Calculated properties

Zn$_{2}$HgCd$_{3}$S$_{6}$ (space group P3m1) by GGA-PBEsol → m$_{e}$* 0.10 mₑ